{"compound": "Ta3Au2N2", "space_group": "P63/mmc, No. 194", "method": "r²SCAN", "ΔHf [eV per atom]": -0.67}